compound & system & functional & remark & thermodynamic threshold (T = 0 K) [eV] \\
\hline
gas-phase ion-pair formation e⁻ + Ge(CH2SiMe3)Cl3 → Ge(CH2SiMe3)Cl2⁺ + Cl⁻ + e⁻ & - & r²SCAN-D4//ωB97X-D3(BJ) & not checked against measurements & 7.54 \\
the gas-phase dissociative electron attachment e⁻ + MoO(NH2) → MoO + NH2⁻ & - & ωB97M-V//ωB97X-D3(BJ) & not checked against measurements & 3.34 \\
the gas-phase dissociative electron attachment e⁻ + As(O)H2 → AsH2 + O⁻ & - & PBE0-D3(BJ)//ωB97X-D3(BJ) & not checked against measurements & 1.94 \\
gas-phase electron–ZrClBr$_{2}$ collision process yielding the ZrClBr⁺ fragment ion, a neutral Br atom and 2 free electrons & - & ωB97M-V//ωB97X-D3(BJ) & not checked against measurements & 11.67 \\
gas-phase electron–MoCl$_{2}$Br$_{3}$ collision process yielding the MoClBr$_{3}$⁺ fragment ion, a neutral Cl atom and 2 free electrons & - & r²SCAN-D4//ωB97X-D3(BJ) & not checked against measurements & 10.32 \\
gas-phase dissociative ionization e⁻ + InMe3(py) → InMe2(py) + CH3⁺ + 2 e⁻ & py: pyridine & r²SCAN-D4//ωB97X-D3(BJ) & not checked against measurements & 12.65 \\
gas-phase dissociative ionization e⁻ + MoCl3(NEtMe) → MoCl2(NEtMe)⁺ (rearranged) + Cl + 2 e⁻ & - & ωB97M-V//ωB97X-D3(BJ) & not checked against measurements & 11.07 \\
the gas-phase ion-pair formation e⁻ + SnH3(OH) → SnH2(OH)⁺ + H⁻ + e⁻ & - & CCSD(T)//ωB97X-D3(BJ) & not checked against measurements & 9.92 \\
the gas-phase ion-pair formation e⁻ + PH2(NEtMe) → PH2⁻ + NEtMe⁺ (rearranged) + e⁻ & - & CCSD(T)//ωB97X-D3(BJ) & not checked against measurements & 6.78 \\
gas-phase electron–(COF)$_{2}$ collision process yielding the CFCFO⁺ fragment ion, a neutral O atom and 2 free electrons & parent molecule: oxalyl fluoride & r²SCAN-D4//ωB97X-D3(BJ) & - & 17.86 \\
gas-phase dissociative ionization e⁻ + ZnEt(nPr) → ZnEt + nPr⁺ (rearranged) + 2 e⁻ & - & r²SCAN-D4//ωB97X-D3(BJ) & not checked against measurements & 9.86 \\
gas-phase dissociative ionization e⁻ + MoMe2 → MoMe⁺ + CH3 + 2 e⁻ & - & r²SCAN-D4//ωB97X-D3(BJ) & not checked against measurements & 9.75 \\
gas-phase ion-pair formation e⁻ + GeH3(NEtMe) → GeH3⁻ + NEtMe⁺ (rearranged) + e⁻ & - & CCSD(T)//ωB97X-D3(BJ) & not checked against measurements & 6.67 \\
dissociative electron attachment to gas-phase ZrF$_{3}$(NH$_{2}$) yielding F⁻ and ZrF$_{2}$(NH$_{2}$) & - & PBE0-D3(BJ)//ωB97X-D3(BJ) & not checked against measurements & 3.30 \\
gas-phase ion-pair formation e⁻ + Ni(acac)2 → Ni(acac)⁺ + acac⁻ + e⁻ & acac: acetylacetonato & B2GP-PLYP-D3(BJ)//ωB97X-D3(BJ) & not checked against measurements; a ground state's spin is unsure & 8.15 \\
SiHClBr⁻ + Cl dissociation channel of electron attachment to an isolated SiHCl$_{2}$Br molecule & - & r²SCAN-D4//ωB97X-D3(BJ) & not checked against measurements & 2.30 \\
the gas-phase dissociative electron attachment e⁻ + SiMe3(NC4H8) → SiMe3⁻ + NC4H8 & ligand: pyrrolidino & CCSD(T)//ωB97X-D3(BJ) & not checked against measurements & 3.20 \\
the gas-phase ion-pair formation e⁻ + Si(OH)(OEt)2 → Si(OEt)2⁺ + OH⁻ + e⁻ & - & PBE0-D3(BJ)//ωB97X-D3(BJ) & not checked against measurements & 9.97 \\
dissociative electron attachment to gas-phase AlHBr$_{2}$ yielding Br⁻ and AlHBr & - & PBE0-D3(BJ)//ωB97X-D3(BJ) & not checked against measurements & 0.95 \\
OAc⁻ formation from gaseous Mg(OAc)$_{2}$ by electron-induced ion-pair dissociation, leaving Mg(OAc)⁺ & - & ωB97M-V//ωB97X-D3(BJ) & not checked against measurements & 9.07 \\
gas-phase ion-pair dissociation e⁻ + TaO$_{2}$Cl → TaO$_{2}$⁺ + Cl⁻ + e⁻ & - & r²SCAN-D4//ωB97X-D3(BJ) & not checked against measurements & 9.75 \\
gas-phase ion-pair formation e⁻ + SbCl2(OMe) → SbCl2⁻ + OCH3⁺ (rearranged) + e⁻ & - & CCSD(T)//ωB97X-D3(BJ) & not checked against measurements; a ground state's spin is unsure & 8.48 \\
gas-phase dissociative ionization e⁻ + InBr3(thf) → InBr3⁺ + THF + 2 e⁻ & thf: tetrahydrofuran & B2GP-PLYP-D3(BJ)//ωB97X-D3(BJ) & not checked against measurements & 11.32 \\
the gas-phase ion-pair formation e⁻ + PdI2 → PdI⁺ + I⁻ + e⁻ & - & PBE0-D3(BJ)//ωB97X-D3(BJ) & not checked against measurements; a ground state's spin is unsure & 7.33 \\